Calculated properties

When interstitial He in Ba2Ru7O18 [P-1] is calculated with r2SCAN, the He binding energy (one added atom) is -1.25 eV, the ΔV on adding one He atom is 7.4 Å³ and the change in total magnetization of the cell upon insertion of one He atom is 0.00 μB.

We ran r2SCAN on Heᵢ in Ta₄GaC₃ [No. 194] and found that its He binding energy (one added atom) is -3.44 eV, its ΔV on adding one He atom is 6.3 Å³ and its change in total magnetization of the cell upon insertion of one He atom is 0.00 μB.

When Heᵢ in Ba₂LaRuO₆ [No. 12] is calculated with r2SCAN, the He binding energy (one added atom) is -1.10 eV, the ΔV on adding one He atom is 4.8 Å³ and the change in total magnetization of the cell upon insertion of one He atom is 0.00 μB.

When Heᵢ in Hf₂ZrInN [No. 63] is calculated with r2SCAN (remark: in a cell of 20 atoms), the He binding energy (one added atom) is -2.79 eV and the ΔV on adding one He atom is 5.6 Å³.

When Heᵢ in NaCl-type yttrium arsenide is calculated with r2SCAN (remark: in a cell of 16 atoms), the He binding energy (one added atom) is -1.84 eV and the ΔV on adding one He atom is 6.9 Å³.

When interstitial He in HfP2 [Pnma] is calculated with r2SCAN (remark: in a cell of 24 atoms), the He binding energy (one added atom) is -2.95 eV and the ΔV on adding one He atom is 6.2 Å³.

When Heᵢ in LaIrCu [No. 74] is calculated with r2SCAN, the He binding energy (one added atom) is -2.50 eV, the ΔV on adding one He atom is 7.4 Å³ and the change in total magnetization of the cell upon insertion of one He atom is 0.00 μB.

When Heᵢ in CuGe₆₄ [No. 166] is calculated with PBEsol, the He binding energy (one added atom) is -0.71 eV, the ΔV on adding one He atom is 0.7 Å³ and the change in total magnetization of the cell upon insertion of one He atom is 0.00 μB.

When Heᵢ in Ti₅Si [No. 155] is calculated with r2SCAN, the He binding energy (one added atom) is -2.76 eV, the ΔV on adding one He atom is 19.1 Å³ and the change in total magnetization of the cell upon insertion of one He atom is 0.00 μB.

We ran r2SCAN on Heᵢ in Y₂Zr₂N₃ [No. 12] and found that its He binding energy (one added atom) is -2.07 eV, its ΔV on adding one He atom is 2.9 Å³ and its change in total magnetization of the cell upon insertion of one He atom is 0.00 μB.

We ran r2SCAN on Heᵢ in Hf₅Si₄ [No. 92] and found that its He binding energy (one added atom) is -2.55 eV, its ΔV on adding one He atom is 5.4 Å³ and its change in total magnetization of the cell upon insertion of one He atom is 0.00 μB.

When Heᵢ in BaLaMgRuO₆ [No. 82] is calculated with r2SCAN, the He binding energy (one added atom) is -1.65 eV, the ΔV on adding one He atom is 7.1 Å³ and the change in total magnetization of the cell upon insertion of one He atom is 0.00 μB.

When Heᵢ in NbRh₂ [No. 65] is calculated with r2SCAN (remark: in a cell of 24 atoms), the He binding energy (one added atom) is -4.06 eV and the ΔV on adding one He atom is 8.2 Å³.

We ran r2SCAN on Heᵢ in Hf₂Ru₁₂P₇ [No. 174] (remark: in a cell of 42 atoms) and found that its He binding energy (one added atom) is -3.04 eV and its ΔV on adding one He atom is 6.1 Å³.

When Heᵢ in AuTaS₂ [No. 187] is calculated with r2SCAN, the He binding energy (one added atom) is -1.13 eV, the ΔV on adding one He atom is 5.5 Å³ and the change in total magnetization of the cell upon insertion of one He atom is 0.00 μB.

When Heᵢ in Zr₃NbC₄ [No. 166] is calculated with revTPSS, the He binding energy (one added atom) is -4.31 eV, the ΔV on adding one He atom is 4.9 Å³ and the change in total magnetization of the cell upon insertion of one He atom is 0.00 μB.

When Heᵢ in TaRu₇ [No. 187] is calculated with r2SCAN, the He binding energy (one added atom) is -4.35 eV, the ΔV on adding one He atom is 6.4 Å³ and the change in total magnetization of the cell upon insertion of one He atom is 0.00 μB.

We ran r2SCAN on interstitial He in BaTa4O6 [P4/mmm] and found that its He binding energy (one added atom) is -1.42 eV, its ΔV on adding one He atom is 3.0 Å³ and its change in total magnetization of the cell upon insertion of one He atom is 0.00 μB.

When Heᵢ in Hf₂S (dihafnium sulfide) [No. 194] is calculated with r2SCAN (remark: in a cell of 18 atoms), the He binding energy (one added atom) is -2.97 eV and the ΔV on adding one He atom is 6.8 Å³.

We ran r2SCAN on Heᵢ in Co₃Ni [No. 194] and found that its He binding energy (one added atom) is -4.67 eV, its ΔV on adding one He atom is 9.0 Å³ and its change in total magnetization of the cell upon insertion of one He atom is 1.15 μB.

We ran PBEsol on Heᵢ in Cu₄Si [No. 87] and found that its He binding energy (one added atom) is -3.90 eV, its ΔV on adding one He atom is 12.2 Å³ and its change in total magnetization of the cell upon insertion of one He atom is 0.00 μB.

We ran r2SCAN on Heᵢ in Ta₄GaC₂ [No. 63] and found that its He binding energy (one added atom) is -4.16 eV, its ΔV on adding one He atom is 7.7 Å³ and its change in total magnetization of the cell upon insertion of one He atom is 0.00 μB.

When interstitial He in Rh2SnGe [P21] is calculated with r2SCAN, the He binding energy (one added atom) is -2.90 eV, the ΔV on adding one He atom is 23.9 Å³ and the change in total magnetization of the cell upon insertion of one He atom is 0.00 μB.

When Heᵢ in TaNb₂B₄ [No. 71] is calculated with r2SCAN, the He binding energy (one added atom) is -5.76 eV, the ΔV on adding one He atom is 5.2 Å³ and the change in total magnetization of the cell upon insertion of one He atom is 0.00 μB.

We ran r2SCAN on Heᵢ in CaNiAl₂ [No. 63] (remark: in a cell of 16 atoms) and found that its He binding energy (one added atom) is -1.45 eV and its ΔV on adding one He atom is 8.5 Å³.

We ran r2SCAN on Heᵢ in D03-ordered Fe₃Co and found that its He binding energy (one added atom) is -4.64 eV, its ΔV on adding one He atom is 7.7 Å³ and its change in total magnetization of the cell upon insertion of one He atom is 0.64 μB.

We ran r2SCAN+rVV10 on Heᵢ in HgBiAs [No. 156] and found that its He binding energy (one added atom) is -0.82 eV, its ΔV on adding one He atom is 19.3 Å³ and its change in total magnetization of the cell upon insertion of one He atom is 0.00 μB.

We ran r2SCAN on Heᵢ in higher manganese silicide Mn₄Si₇ and found that its He binding energy (one added atom) is -3.88 eV, its ΔV on adding one He atom is 8.7 Å³ and its change in total magnetization of the cell upon insertion of one He atom is 0.00 μB.

We ran r2SCAN on interstitial He in CdRh2O4 [Fd-3m] and found that its He binding energy (one added atom) is -1.06 eV and its ΔV on adding one He atom is 2.3 Å³.

When Heᵢ in rock-salt scandium monocarbide is calculated with r2SCAN (remark: in a cell of 16 atoms), the He binding energy (one added atom) is -2.76 eV and the ΔV on adding one He atom is 3.8 Å³.

We ran r2SCAN on Heᵢ in Co₄Ni₁₅Ge [No. 123] and found that its He binding energy (one added atom) is -4.72 eV, its ΔV on adding one He atom is 8.4 Å³ and its change in total magnetization of the cell upon insertion of one He atom is -0.41 μB.

When interstitial He in Ni5Ge2 [P63cm] is calculated with r2SCAN, the He binding energy (one added atom) is -2.45 eV, the ΔV on adding one He atom is 7.2 Å³ and the change in total magnetization of the cell upon insertion of one He atom is 0.00 μB.